{"compound": "single Ir adatom on the Ir_0.75Pt_0.25 surface alloy on Ir(111) (alloyed in the top layer only)", "method": "r²SCAN+rVV10", "remark": "not checked against measurements; the added element's arrangement is assumed", "hopping diffusion barrier in the easiest direction [eV]": 0.893}
{"compound": "single palladium adatom on the clean (100) surface of silicon with a p(2×2) buckled-dimer reconstruction", "method": "r²SCAN+rVV10", "remark": "this method missed its lab check on barriers", "hopping diffusion barrier in the easiest direction [eV]": 0.509, "hopping diffusion barrier in the second easiest direction [eV]": 0.635}
{"compound": "single W adatom on a (1×1) W monolayer on Mo(110)", "method": "GGA-PBEsol", "remark": "not checked against measurements; the added element's arrangement is assumed", "hopping diffusion barrier in the easiest direction [eV]": 0.922}
{"compound": "single molybdenum adatom on Ta(110) whose surface layer is a quarter Cr", "method": "r²SCAN+rVV10", "remark": "not checked against measurements; the added element's arrangement is assumed", "hopping diffusion barrier in the easiest direction [eV]": 1.423, "barrier for exchange with a surface atom [eV]": 1.153}
{"compound": "single tungsten adatom on Cu(100) whose surface layer is a quarter In", "method": "RPBE", "remark": "not checked against measurements; the adatom is metastable, as it's lower once it enters or rearranges the surface; it may sink or react before it hops; functionals disagree on its spin; the added element's arrangement is assumed", "hopping diffusion barrier in the easiest direction [eV]": 0.460, "barrier for exchange with a surface atom [eV]": 0.000}
{"compound": "single W adatom on the W_0.75Ti_0.25 surface alloy on W(110) (alloyed in the top layer only)", "method": "RPBE", "remark": "not checked against measurements; the added element's arrangement is assumed", "hopping diffusion barrier in the easiest direction [eV]": 1.561}
{"compound": "single Mo atom adsorbed on Ru(0001) at a biaxial strain of −3%", "method": "RPBE", "remark": "not checked against measurements", "hopping diffusion barrier in the easiest direction [eV]": 0.521}
{"compound": "adsorbed Ru monomer on a pseudomorphic Cu double layer on Rh(111)", "method": "RPBE", "remark": "not checked against measurements; the search for paths was incomplete; the added element's arrangement is assumed", "hopping diffusion barrier in the easiest direction [eV]": 0.032, "barrier for exchange with a surface atom [eV]": 0.450}
{"compound": "single Au adatom on clean TiN(100)", "method": "r²SCAN+rVV10", "remark": "this method missed its lab check on barriers; the program warned about an electronic state", "hopping diffusion barrier in the easiest direction [eV]": 0.046}
{"compound": "a single Mo adatom on monolayer MoS2", "method": "GGA-PBEsol", "remark": "the same calculation in r2SCAN+rVV10 missed its lab check on barriers; assumes that the spin changes freely along the path; functionals disagree on its spin", "hopping diffusion barrier in the easiest direction [eV]": 0.826}
{"compound": "Co adatom on Co(0001), ε_biax = +1.5%", "method": "r²SCAN+rVV10", "remark": "not checked against measurements", "hopping diffusion barrier in the easiest direction [eV]": 0.068}
{"compound": "lone Ru atom on otherwise adsorbate-free θ-TaN(0001) with Ta as the outermost layer", "method": "r²SCAN+rVV10", "remark": "this method missed its lab check on barriers; the program warned about an electronic state; the slab's magnetism may be an artefact", "hopping diffusion barrier in the easiest direction [eV]": 0.378}
{"compound": "single F adatom on clean GaN(10-10)", "method": "GGA-PBEsol", "remark": "the same calculation in r2SCAN+rVV10 missed its lab check on barriers", "hopping diffusion barrier in the easiest direction [eV]": 0.392, "hopping diffusion barrier in the second easiest direction [eV]": 2.175}
{"compound": "isolated Ta adatom on clean β-Mo2N(001)", "method": "r²SCAN+rVV10", "remark": "this method missed its lab check on barriers; the adatom is metastable, as it's lower once it enters or rearranges the surface; the slab's magnetism may be an artefact", "hopping diffusion barrier in the easiest direction [eV]": 1.001}
{"compound": "a single Mo adatom on monolayer 1T-SnS2", "method": "r²SCAN+rVV10", "remark": "this method missed its lab check on barriers; may depend on the cell and k-mesh; assumes that the spin changes freely along the path; functionals disagree on its spin", "hopping diffusion barrier in the easiest direction [eV]": 1.974}